[HSE06] potassium tantalate [No. 62], 3 GPa: density = 6.061 g/cm3, average nearest-neighbor distance = 2.050 Å, mean K-site bond distance (CN = 4) = 2.504 Å; vs measured: KTaO3 (cubic, Pm-3m) at ambient pressure: density 7.015 g/cm³ (single crystal)
[r2SCAN] LaRhPtSi2 [No. 129]: density = 9.158 g/cm3, average nearest-neighbor distance = 2.603 Å, lattice parameter a = 4.231 Å, c-axis lattice parameter = 9.988 Å, mean Rh-site bond distance (CN = 4) = 2.447 Å